DFT results

clean (100) surface of copper, surface Cu atom (bonded to 8 Cu, and to Si of the adsorbate; level with the adsorbate-free surface's top heavy atom) beside reacted SiH2Cl2 (split into ClH2Si (on Cu) and Cl (on Cu)), adsorbate coverage of 0.99 per nm²; r²SCAN+rVV10 (remark: other products may be lower); smallest bond length d(Cu–Cu) 2.47 Å; d_max(Cu–Cu) 2.63 Å; distance from surface Cu to the bonded Si atom of the adsorbate 2.25 Å